Calculated properties

ordered Ta$_{0.5}$Nb$_{0.5}$Mo$_3$ [P4/mmm] / HISS / mean atomic volume: 16 Å3/atom
VCoGe [P6$_3$/mmc], -2.4% biaxial strain in the (0001) plane / PET-OMAD-S (machine-learned potential) / energy difference ΔE with respect to the unstrained lattice: 19.23 meV/atom / average in-plane normal stress (+ tensile, − compressive): -11.01 GPa
Ba2MgSe2I2 [I4/mmm] / SevenNet-0 (machine-learned potential) / shear modulus (VRH average): 10.53 GPa / E$_{VRH}$: 28.09 GPa / C$_{11}$: 49.18 GPa / C$_{12}$: 23.69 GPa / C$_{13}$: 16.95 GPa / C$_{33}$: 42.33 GPa
TiRh$_2$In [P4/mmm] / PET-MAD-S 1.6 (machine-learned potential) (remark: doubtful: it relaxed to a cell whose proportions differ from the given one's by over 8%) / mean atomic volume: 16 Å3/atom